Q: What does r²SCAN give for tetragonal YPd<sub>2</sub>Au<sub>4</sub> in I4/mmm?
A: The interband imaginary permittivity ε″ at 3 eV is 9.2 and the interband imaginary permittivity ε″ at 5 eV is 6.1.

Task: estimate the r²SCAN result for tetragonal Sr<sub>2</sub>Zn<sub>3</sub>AlSi<sub>4</sub> in P-4m2.
Answer: interband imaginary permittivity ε″ at 0.5 eV 12, interband imaginary permittivity ε″ at 0.75 eV 16, interband imaginary permittivity ε″ at 1 eV 18, interband imaginary permittivity ε″ at 1.25 eV 14, interband imaginary permittivity ε″ at 1.5 eV 14 and interband imaginary permittivity ε″ at 2 eV 15